Simulation summary

Calculations on orthorhombic FeTaS4 (space group #65) with PBE yield a N(E) within ~0.4 eV of E_F of 0.637 states/eV per atom and a maximum local spin moment of 1.291 μ_B.